1. SnGe3O8 in Immm: PBEsol electron band mass 0.21 m₀
2. half-Heusler TiPtGe in F-43m, +1.6% biaxial strain in the (001) plane, other dimensions held: PBEsol orientationally averaged effective hole mass (harmonic average) 0.632 m₀, E_strained − E_unstrained 9.207 meV/atom, average of the two in-plane principal stresses (tension taken as positive) 5.367 GPa
3. In2Cu in P-3m1: PBE volume 21.5 Å3/atom
4. GeSi3O8 in Immm, at p = 6 GPa: PBEsol longest O bond length in the first coordination shell 1.864 Å, (V − V0)/V0 -2.089 %